According to optB88-vdW//rev-vdW-DF2, the reaction cyclo[CCH(O)CH2CH2CCHCH2CH2]* + O* → cyclo[CCH(O)CH2CH2CCHCH2CH]* + OH* on Rh(111) (remark: the same calculation in rev-vdW-DF2 missed its lab check; only an estimate, as no saddle converged) has an ETS − EIS, with the reactants adsorbed separately as the initial state of 1.14 eV.
According to transition-state theory on rev-vdW-DF2//r2SCAN+rVV10, the reaction O-H* + Hf(NMe2)4 → O-Hf(NMe2)3* + HNMe2 (Hf(NMe2)4 = tetrakis(dimethylamido)hafnium) at a full inhibitor layer of trimethoxy(propyl)silane (bound by Si(nPr)(OMe)3 + H* → SiC5H13O2* + CH4O; 2.5 per nm²) on a-HfO2 with an OH site density of 6.7 sites/nm² (1.19 nm² cell, gas at 10 Pa) (remark: not checked against measurements; an unconfirmed saddle; one patch of a glass that a learned potential made; with estimated vibrations) has a lg(r_net / s⁻¹) per site, competing pathways excluded, T = 150 °C of -32.4, a lg(r_net / s⁻¹) per site, competing pathways excluded, T = 250 °C of -27.2 and a lg(r_net / s⁻¹) per site, competing pathways excluded, T = 350 °C of -23.7.
At the HSE06 (relaxed in HSE06) level, H_i in low-density a-InGaZnO4 (ρ = 5.53 g/cm³) (168-atom sample no. 2, Fermi level at the conduction band minimum, against ½H2) (remark: a learned potential made the glass; not checked against measurements; includes a lasting rearrangement of the glass) shows a formation energy at the energetically preferred site for a hydroxyl beside a pair of trapped electrons, net charge -1 of 0.11 eV.
According to optB88-vdW//r2SCAN+rVV10, the reaction [C4H9S]* + Ru(tmm)(CO)3 → [C4H9S]Ru(tmm)(CO)2* + CO (Ru(tmm)(CO)3 = tricarbonyl(trimethylenemethane)ruthenium) at a full inhibitor layer of butanethiol (bound by BuSH + OH* → C4H9S* + H2O; 3.0 per nm²) on hydroxylated (-111) surface of monoclinic ZrO2, with 4.5 bridging OH groups per nm² (1.33 nm² cell) (remark: not checked against measurements; an unconfirmed saddle) has a transition-state energy referenced to the reactants at infinite separation of 0.73 eV and a surface reaction barrier starting from the adsorbed state of 1.68 eV.
According to r2SCAN+rVV10, the etch step (*N)3SiF + HF(g) + H2O(g) → (*N)2SiF2 + *NH + H2O(g) (HF breaking the Si-N back bond, with H2O as the proton's relay) on amorphous Si3N4 with 4.3 NH2 and 4.3 NH per nm² (at a site where one Si atom starts bonded to F at 1.59, N at 1.73, N at 1.76, N at 1.78 Å, 1.16 nm² cell) (remark: not checked against measurements; its edge-sharing tetrahedra may be unusually reactive; one patch of a glass that a learned potential made; one site of one small amorphous model; the surface is metastable, as it has a lower form) has a ΔE_rxn (separated reactants → separated products) of -0.50 eV.
At the PBE0-D3(BJ)//ωB97X-D3(BJ) level, the pre-reactive complex for HfCl4 + cyclo-(OSiH2OSiH2OSiH2) → Hf(OSiH2OSiH2OSiH2Cl)Cl3 (gas phase) (singlet; second reactant: a molecular model of a siloxane ring of three Si; surface modeled: silica) (remark: not checked against measurements) shows a H(298 K) − ΣH(free reactants, 298 K) of -45.1 kJ mol⁻¹.
According to HSE06 on r2SCAN geometries, an In atom (bonded to 5 O at 2.06 to 2.24 Å) in amorphous indium gallium zinc oxide with an atomic ratio of In:Ga:Zn = 10:1:1 (defect-free, quenched sample 3) (remark: such values missed their lab check, which had only other elements; a learned potential made the glass) has a C_Q(¹¹⁵In) of -268 MHz.
According to r2SCAN+rVV10//rev-vdW-DF2, the reaction Ti(N(CH3)2)2Cl2* → Ti(CH3NCH2)(N(CH3)2)Cl2* + H* on Si-terminated C54-TiSi2(111) (remark: the same calculation in rev-vdW-DF2 missed its lab check; the barrier may be too low, as DFT didn't follow the whole path) has a transition-state energy relative to the adsorbed reactant of 1.31 eV and an ETS relative to the gas-phase reactant of -0.54 eV.
According to r²SCAN, Ru on Ga's site in wurtzite GaN (P63mc) (net spin 0 μB at charge +1 and 1 μB at charge 0) has a configuration-coordinate difference ΔQ between the q = +1 and q = 0 equilibrium geometries of 1.51 amu^½ Å and a max. atomic displacement, +1/0 of 0.14 Å.
According to RPBE, a regular Hf-O bond near the interface of amorphous HfO2 on amorphous InGaZnO4 (2.4 Å into the amorphous HfO2 from interface 1, total charge 0, reaction: among the atoms of Hf-O + H2, a step that breaks O-H, Hf-H, Hf-O, Hf-H, Hf-O, Hf-O, Hf-O and Hf-O and forms Zn-O, O-Hf, O-H, Hf-O, Hf-O, Hf-O and O-H) (remark: one path at one site in one model; an end point may not be fully relaxed; not checked against measurements) has an IS energy referenced to the separated reactants, neutral site and gas-phase H2 of 1.90 eV.
According to PBEsol on HSE06 geometries, N on O's site in cubic Y2O3 (Ia-3) (charge +3, spin 1, about C1 symmetry, nucleus: Y with 5 O at 2.15 to 2.38 Å and 1 N at 2.45 Å, 2.45 Å from the atom with the most spin) (remark: this charge is never the stable one) has a spin density integrated over the atom's Voronoi cell of 0.031 electrons.
At the r2SCAN+rVV10 level, wz-Al0.67Sc0.33N with a cation-site Ga concentration of 16.7% ((0001) film at +1% biaxial strain, one quasi-random Al24Sc16Ga8N48 cell, uniform polarization reversal through the layered hexagonal structure) shows a volume per cation site at the transition state of 21.35 Å³, a c/a ratio at the transition state of 1.369 and a theoretical band gap Eg (at the transition state) of 1.92 eV.
At the scalar-relativistic LDA level, the Mg + Re system (two neutral atoms in free space) (lowest electronic state found, relative to the separate atoms) (remark: not checked against measurements; lacks spin-orbit coupling, which matters here) shows an interaction energy ΔE_int at 0.9 Å of 164.1 eV, an interaction energy ΔE_int at 1 Å of 105.8 eV, an interaction energy ΔE_int at 1.1 Å of 68.68 eV, an interaction energy ΔE_int at 1.2 Å of 44.36 eV, an interaction energy ΔE_int at 1.3 Å of 29.17 eV and an interaction energy ΔE_int at 1.4 Å of 19.71 eV.
According to CCSD(T)//ωB97X-D3(BJ), the gas-phase EI fragmentation GeFCl2 + e⁻ → [GeCl2]⁺ + F + 2e⁻ (remark: not checked against measurements) has a thermodynamic threshold (T = 0 K) of 13.33 eV.
According to optB88-vdW//PBE0-D3(BJ), the gas-phase reaction Al(C2H5)2(EtCp) → Al(C2H5)2 + EtCp (remark: not checked against measurements) has a reaction enthalpy ΔrH at T = 298 K of 303.2 kJ mol⁻¹.
According to scalar-relativistic MP2, the Ar + Ru system (two neutral atoms in free space) (lowest electronic state found, spin-unrestricted) (remark: less sure, as one determinant describes the pair poorly; unlike r2SCAN's) has a net unpaired electron count at an internuclear distance of 2.2 Å of 2.